{"formula": "In₅P₂Sb₃", "sg": "Cm", "case": "Pb on the In site (site 3 of 5), on 1 of 15 sublattice sites", "xc": "GGA-PBEsol", "substitution energy [eV]": 1.0}
{"formula": "perovskite SrSnO₃", "sg": "Pnma", "xc": "HSE", "theoretical band gap [eV]": 3.6, "experiment": "optical gap = 4.06 eV (perovskite)"}
{"formula": "Sc₁₅SnO₂₄", "sg": "C2", "xc": "HSE", "unit-cell parameter a [Å]": 13.94, "lattice parameter b [Å]": 9.873, "unit-cell edge length c [Å]": 9.866}
{"formula": "NaTl₂CrCl₆", "sg": "P3̄m1", "case": "(101̄0) surface plane, 6.0-Å-thick slab", "xc": "r2SCAN+rVV10", "E_surf [J m-2]": 0.2}
{"formula": "Sc₂InGa₂N₅", "sg": "R3̄m", "case": "neutral Sc-site vacancy, 40-atom host supercell", "xc": "GGA-PBEsol", "remark": "doubtful", "cell spin magnetic moment [Bohr magnetons]": 0.387, "maximum site-projected spin moment [Bohr magnetons]": 0.031}
{"formula": "SrN₆", "sg": "Fddd", "case": "(010) surface plane, 14.4-Å-thick slab", "xc": "HSE", "E_vac − E_CBM [eV]": 1.6}
{"formula": "SrRh₂P₂", "sg": "I4/mmm", "case": "neutral P-on-Rh antisite, 25-atom cell, μi = μi(pure element)", "xc": "GGA-PBEsol", "defect formation energy [eV]": 2.2}
{"formula": "Co6BSi2", "sg": "P-62m", "xc": "GGA-PBEsol", "V/N [Å³ per atom]": 10}